{"formula": "orthorhombic Mo3Al5", "sg": "Cmmm", "xc": "LDA", "DOS within ~0.2 eV of EF [states/eV per atom]": 0.666}
{"formula": "HgZnSe2", "sg": "P3m1", "xc": "vdW-DF3-opt1", "E_form [eV per atom]": -0.37}
{"formula": "Zr2MoCu", "sg": "P4/mmm", "xc": "r²SCAN", "ρ [g cm⁻³]": 7.891, "average distance from each atom to its closest neighbor [Å]": 2.854, "length of lattice vector a [Å]": 3.370, "lattice constant c [Å]": 6.336, "average distance from the Cu site to its 14 nearest neighbors [Å]": 3.059}
{"formula": "rhombohedral YAuS2", "sg": "R-3m", "xc": "GGA-PBEsol", "volume per atom [A^3/atom]": 26.0}
{"formula": "monoclinic CoC2N2SeS", "sg": "Cm", "xc": "rVV10", "remark": "doubtful", "volume per atom [A^3/atom]": 16.1}
{"formula": "Cs5CuO2Te", "sg": "P4/mmm", "xc": "PET-OMat-S (machine-learned potential)", "elastic constant C44 [GPa]": 5.36, "Poisson's ratio (Voigt–Reuss–Hill average)": 0.316, "polycrystalline longitudinal sound velocity [km s⁻¹]": 2.508, "vt (polycrystal) [km s⁻¹]": 1.301, "elastic-constant Debye temperature TD [K]": 127.6}
{"formula": "Ag2HgGeSe4", "sg": "I-4", "xc": "MACE-MPA-0 (machine-learned potential)", "E_form [eV per atom]": -0.23}
{"formula": "rhombohedral ordered In0.75Ga0.25P0.75Sb0.25", "sg": "R3m", "xc": "MACE-MPA-0 (machine-learned potential)", "remark": "without LO-TO splitting", "highest Γ-point phonon frequency [cm-1]": 333}